Simulation summary

Compound  System  Theory  Remark  Result
OH- and NH-terminated β-Si3N4(0001) (6.0 OH/nm², 6.0 NH/nm²)  reaction O-H* + HfCl4 → O-HfCl3* + HCl, at a gas pressure of 10 Pa, in a 1.50 nm² simulation cell  transition-state theory on optB88-vdW//r2SCAN+rVV10  not checked against measurements; the slab has a lower form  Arrhenius activation energy of desorption of the gaseous product (250 °C) 0.33 eV; log10 of the rate constant of desorption of the gaseous product in s⁻¹ (250 °C) 11.5
amorphous SiO2 with 4.1 OH/nm²  reaction Ru(chd)(CO)3 → Ru(chd)(CO)2* + CO (Ru(chd)(CO)3 = tricarbonyl(1,3-cyclohexadiene)ruthenium), at a gas pressure of 10 Pa, in a 1.45 nm² simulation cell  transition-state theory on ωB97M-V//r2SCAN+rVV10  not checked against measurements; one patch of a glass that a learned potential made; the slab has a lower form; with estimated vibrations  Arrhenius activation energy of desorption of the gaseous product (250 °C) 0.09 eV; log10 of the rate constant of desorption of the gaseous product in s⁻¹ (250 °C) 12.6
amorphous HfO2 with 6.7 OH per nm²  reaction O-H* + Ru(EtCp)2 → O-Ru(EtCp)* + EtCpH (Ru(EtCp)2 = bis(ethylcyclopentadienyl)ruthenium) at a full inhibitor layer of bis(dimethylamino)dimethylsilane (bound by SiMe2(NMe2)2 + H* → SiC4H12N* + C2H7N; 1.7 per nm²), 1.19 nm² cell, gas at 10 Pa  transition-state theory on r2SCAN+rVV10  not checked against measurements; a surface atom is drawn up, over an unknown barrier; one patch of a glass that a learned potential made; the separated products may be too high; with estimated vibrations  Arrhenius activation energy of desorption of the gaseous product (250 °C) 0.82 eV; log10 of the prefactor of desorption of the gaseous product in s⁻¹ (250 °C) 18.7; log10 of the rate constant of desorption of the gaseous product in s⁻¹ (250 °C) 10.8
amorphous Al2O3 with 7.2 OH per nm²  reaction CH3S* + H* → MeSH at a full inhibitor layer of methanethiol (bound by MeSH + OH* → CH3S* + H2O; 4.5 per nm²), 1.11 nm² cell  transition-state theory on HSE06-D3(BJ)//r2SCAN+rVV10  r2SCAN+rVV10 missed its lab check on layers' densities and losses; one patch of a glass that a learned potential made; the slab has a lower form; with estimated vibrations  Arrhenius activation energy of desorption of the gaseous product (250 °C) 1.02 eV; log10 of the rate constant of desorption of the gaseous product in s⁻¹ (250 °C) 7.1